Calculated properties

r2SCAN+rVV10 run on rocksalt gadolinium monotelluride finished: mean atomic volume = 29.7 Å³/atom